Calculated properties

MoSiC2 (P3m1), +1.6% biaxial strain in the (0001) plane / DFT (PBE) / strain normal to the (0001) plane -0.854 %
LaYO3 (P3m1), at 10 GPa / DFT (PBE) / calculated smallest direct gap 4.438 eV
CdZnS₂ (P3m1, No. 156), ε_[11̄00] = +0.75%, uniaxial / DFT (PBE) / lattice constant a 4.028 Å / lattice constant c 6.620 Å / density 4.343 g/cm³ / mean distance to the nearest neighbour 2.413 Å / shortest distance from S to its first shell of neighbours 2.352 Å / longest distance from S to its first shell of neighbours 2.559 Å
YCd2InO5 (P63/mmc) / DFT (PBEsol) (remark: without LO-TO splitting) / highest zone-center phonon 556 cm⁻¹